{"formula": "Mn-Co-Ga compound Mn2CoGa", "sg": "F-43m, #216", "xc": "DFT (PBEsol)", "remark": "doubtful", "electronic DOS in a window of about ±0.4 eV centered on the Fermi energy [states/eV per atom]": 0.524, "spin polarisation of the electronic states near the Fermi level [%]": 56.02, "max. atomic spin moment ms [Bohr magnetons]": 2.584}
{"formula": "Sc2NS", "sg": "P63/mmc", "case": "neutral N vacancy, 32-atom cell", "xc": "TM", "electronic DOS in a window of about ±0.4 eV centered on the Fermi energy [states/eV per atom]": 0.401}
{"formula": "Ir-Al compound Ir7Al", "sg": "Fm-3m, #225", "case": "neutral vacancy on the iridium sublattice (VIr) (next to 12 Ir), supercell size: 32 atoms", "xc": "revTPSS", "electronic DOS in a window of about ±0.4 eV centered on the Fermi energy [states/eV per atom]": 0.772}
{"formula": "ZrNbSb (zirconium niobium antimonide)", "sg": "I4/mmm, #139", "xc": "DFT (PBEsol)", "electronic DOS in a window of about ±0.4 eV centered on the Fermi energy [states/eV per atom]": 0.552}
{"formula": "L12 PtNi3", "sg": "Pm-3m", "case": "Au substituting for Pt, 1 in 8", "xc": "BEEF-vdW", "electronic DOS in a window of about ±0.4 eV centered on the Fermi energy [states/eV per atom]": 1.460, "spin polarisation of the electronic states near the Fermi level [%]": -57.15, "total magnetic moment per cell [Bohr magnetons]": 18.16, "max. atomic spin moment ms [Bohr magnetons]": 0.675}
{"formula": "Hf-Fe-Cu compound Hf3Fe2Cu", "sg": "P4/mmm, #123", "xc": "DFT (r2SCAN)", "electronic DOS in a window of about ±0.4 eV centered on the Fermi energy [states/eV per atom]": 0.531}
{"formula": "Sc-Rh-Ga compound Sc2Rh3Ga", "sg": "P-3m1, #164", "case": "neutral vacancy on the rhodium sublattice (VRh) (next to 3 Ga and 5 Sc), supercell size: 36 atoms", "xc": "DFT (PBEsol)", "electronic DOS in a window of about ±0.4 eV centered on the Fermi energy [states/eV per atom]": 0.354}
{"formula": "ZrMoN2 (zirconium molybdenum nitride)", "sg": "R-3, #148", "case": "substitutional scandium impurity at the zirconium site (ScZr) (site 2 of 2), 1/12 substitution", "xc": "DFT (r2SCAN)", "electronic DOS in a window of about ±0.4 eV centered on the Fermi energy [states/eV per atom]": 0.307}
{"formula": "Rh-Co-Ni-Al compound RhCo2Ni3Al6", "sg": "P4/mmm, #123", "case": "neutral vacancy on the nickel sublattice (VNi) (site 1 of 2), supercell size: 48 atoms", "xc": "DFT (r2SCAN)", "electronic DOS in a window of about ±0.4 eV centered on the Fermi energy [states/eV per atom]": 0.365, "spin polarisation of the electronic states near the Fermi level [%]": 10.43, "total magnetic moment per cell [Bohr magnetons]": 6.168, "max. atomic spin moment ms [Bohr magnetons]": 0.865}
{"formula": "La3Pt2Si4 (lanthanum platinum silicide)", "sg": "C2/m, #12", "case": "neutral platinum-on-silicon antisite (PtSi) (next to 2 Pt and 1 Si), supercell size: 27 atoms", "xc": "OFR2", "electronic DOS in a window of about ±0.4 eV centered on the Fermi energy [states/eV per atom]": 0.588}
{"formula": "Heusler MgNi2In", "case": "substitutional tin impurity at the magnesium site (SnMg), 1/8 substitution", "xc": "DFT (LDA)", "electronic DOS in a window of about ±0.4 eV centered on the Fermi energy [states/eV per atom]": 0.584}
{"formula": "Co6HfTi2Si6 (cobalt hafnium titanium silicide)", "sg": "Fmmm, #69", "xc": "DFT (r2SCAN)", "electronic DOS in a window of about ±0.4 eV centered on the Fermi energy [states/eV per atom]": 0.517}
{"formula": "Nb2AsP", "sg": "Imm2, #44", "xc": "DFT (r2SCAN)", "electronic DOS in a window of about ±0.4 eV centered on the Fermi energy [states/eV per atom]": 0.238}
{"formula": "Au5Cu", "sg": "P-62m", "case": "neutral Cu vacancy, 36-atom cell", "xc": "DFT (r2SCAN)", "electronic DOS in a window of about ±0.4 eV centered on the Fermi energy [states/eV per atom]": 0.312}
{"formula": "Sc-Cu-Zn compound ScCu2Zn10", "sg": "P-1, #2", "case": "neutral vacancy on the zinc sublattice (VZn) (12-fold site), supercell size: 26 atoms", "xc": "DFT (r2SCAN)", "electronic DOS in a window of about ±0.4 eV centered on the Fermi energy [states/eV per atom]": 0.366}
{"formula": "Ir3B2", "sg": "Fdd2", "case": "neutral Ir vacancy (site 2 of 2), 30-atom cell", "xc": "hybrid DFT (HSE06)", "electronic DOS in a window of about ±0.4 eV centered on the Fermi energy [states/eV per atom]": 0.366}
{"formula": "T2-Ta5B2Si", "sg": "I4/mcm", "case": "neutral B-on-Si antisite, 32-atom cell", "xc": "r²SCAN-L", "electronic DOS in a window of about ±0.4 eV centered on the Fermi energy [states/eV per atom]": 0.383}
{"formula": "MnAl", "sg": "P4/mmm", "measured": "MnAl (τ, P4/mmm): ordered moment = 1.94 μB (for Mn)", "xc": "BLYP", "electronic DOS in a window of about ±0.4 eV centered on the Fermi energy [states/eV per atom]": 0.603, "spin polarisation of the electronic states near the Fermi level [%]": -39.26, "max. atomic spin moment ms [Bohr magnetons]": 2.210}
{"formula": "Cu-Mn-Sn compound CuMn2Sn2", "sg": "Pmma, #51", "case": "substitutional aluminum impurity at the tin site (AlSn) (6-fold site), 25% Al-doped", "xc": "DFT (r2SCAN)", "electronic DOS in a window of about ±0.4 eV centered on the Fermi energy [states/eV per atom]": 0.559, "spin polarisation of the electronic states near the Fermi level [%]": -37.57, "total magnetic moment per cell [Bohr magnetons]": 13.03, "max. atomic spin moment ms [Bohr magnetons]": 3.635}
{"formula": "SrHfZr2N4 (strontium hafnium zirconium nitride)", "sg": "R3m, #160", "case": "neutral vacancy on the strontium sublattice (VSr), supercell size: 32 atoms", "xc": "hybrid DFT (HSE06)", "electronic DOS in a window of about ±0.4 eV centered on the Fermi energy [states/eV per atom]": 0.178}
{"formula": "fluorite-type PtSn2", "sg": "Fm-3m", "case": "Al substituting for Pt, 1 in 8", "xc": "DFT (PBEsol)", "remark": "doubtful", "electronic DOS in a window of about ±0.4 eV centered on the Fermi energy [states/eV per atom]": 0.429}
{"formula": "La-Ag-Ni-Ga compound La3Ag2NiGa3", "sg": "P-62m, #189", "xc": "BEEF-vdW", "electronic DOS in a window of about ±0.4 eV centered on the Fermi energy [states/eV per atom]": 0.773}
{"formula": "γ-Ti3O5", "sg": "C2/c", "case": "Hf substituting for Ti (site 2 of 2), 1 in 12", "xc": "GFN1-xTB (tight binding)", "electronic DOS in a window of about ±0.4 eV centered on the Fermi energy [states/eV per atom]": 1.308}
{"formula": "Pt-Pd-Ni compound PtPd2Ni5", "sg": "Pmm2, #25", "case": "neutral palladium-on-platinum antisite (PdPt), supercell size: 32 atoms", "xc": "DFT (PBEsol)", "electronic DOS in a window of about ±0.4 eV centered on the Fermi energy [states/eV per atom]": 1.487, "spin polarisation of the electronic states near the Fermi level [%]": -54.92, "total magnetic moment per cell [Bohr magnetons]": 17.98, "max. atomic spin moment ms [Bohr magnetons]": 0.786}